First-principles data

Formula, Functional, Remark, Adsorption energy from the free atom (negative if bound) [eV]
isolated W adatom on Cu(100) covered with 0.25 ML of N, DFT-PBEsol, "the same calculation in r2SCAN+rVV10 missed its lab check on metal adatoms; the adatom is metastable, as it's lower once it enters or rearranges the surface; the added element's arrangement is assumed", -7.288